DFT results

Y2Cu8InSn intermetallic (No. 115) was studied in r²SCAN, where its ΔHf equals -0.26 eV per atom. BaMgH3F (Pnma) was studied in r²SCAN0, where its ΔHf equals -1.31 eV per atom. K2PbSnBr2Cl4 (P21/m) was studied in r²SCAN+rVV10, where its ΔHf equals -1.61 eV per atom. Within r²SCAN, the scandium hafnium molybdenum nitride Sc2Hf3MoN6 (No. 12) is found to have a ΔHf of -1.83 eV per atom.